DFT results

Q: What does r2SCAN give for BaCoO2 (space group P3121)?
A: The magnetic moment is 0.00 μB/atom.

Q: What does WC give for FeCo3 (space group Pm-3m, No. 221)?
A: The magnetic moment is 1.84 μB/atom.

Task: estimate the PBEsol result for MnNiF4 (space group Cmmm, No. 65) (-1.6% uniaxial strain along [100]).
Answer: magnetic moment 0.50 μB/atom

Task: estimate the LDA result for Ba2OsGaO6 (space group Fm-3m) (remark: not the ground state).
Answer: magnetic moment 0.25 μB/atom